Simulation summary

* layered alpha-lithium metaaluminate: r²SCAN electronic permittivity by r2SCAN 2.90